First-principles data

compound & space group & case & theory & result \\
\hline
MgFeGe$_{2}$O$_{6}$ & C2/c & - & r²SCAN+U & density ρ 4.76 g/cm3; E$_{hull}$ (compound itself excluded from the hull) -1 meV per atom \\
lithium niobite (LiNbO$_{2}$) & - & light: 638, lifetime: 1, gap: G0W0, bands: semilocal & G₀W₀@r²SCAN, with r²SCAN's spin-orbit correction & calculated bandgap of the PV cell absorber 2.41 eV \\